DFT results

We ran HSE06 on barium ruthenate (P2_1/m, no. 11) (in the unit cell of SrRuO3) and found that its calculated band gap is 1.46 eV.
We ran PBEsol on Y4Al5Zn (Amm2, no. 38) (uniaxial strain ∥ [100]: +0.5%) and found that its calculated band gap is 0.00 eV.
We ran HSE06 on FeSeO (P2_1/c, no. 14) (-1.2% equibiaxial strain in (100)) and found that its calculated band gap is 3.00 eV.
We ran HSE12s on Cu2ZnO4 (Fd-3m, no. 227) and found that its calculated band gap is 1.87 eV.